| crystal | space group | system | theory | remark | result |
|---|---|---|---|---|---|
| fcc Ba(111) slab | - | d$_{slab}$ = 14.3 Å | WC | doubtful | density of states N(E) averaged over approximately E$_F$ ± 0.2 eV 1.912 states/eV per atom |
| HfZrNbN$_3$ | I4mm | - | PW91 | - | density of states N(E) averaged over approximately E$_F$ ± 0.2 eV 0.359 states/eV per atom |
| MnPt3 | - | (111) film, about 9 Å thick | DFT (PBE) | - | density of states N(E) averaged over approximately E$_F$ ± 0.2 eV 0.961 states/eV per atom; spin polarisation of the electronic states near the Fermi level 1.44 %; maximum local spin moment 3.912 μB |
| NaAlGe(100) slab | P4/nmm | d$_{slab}$ = 8.3 Å | DFT (PBEsol) | - | density of states N(E) averaged over approximately E$_F$ ± 0.2 eV 0.137 states/eV per atom |